Simulation summary

At the r2SCAN+rVV10 level, NbS2Br2 in C2/m (T/K = 600) shows a phonon frequency at 50% of cumulative κ_lat (grain size 100 nm) of 49 1/cm and a phonon frequency at 90% of cumulative κ_lat (grain size 100 nm) of 105 1/cm.

According to r²SCAN, SrZn2O3 in Immm has an average static dielectric constant of 21.8, a mean polar optical phonon energy of 55 meV and an average phonon energy of 33 meV.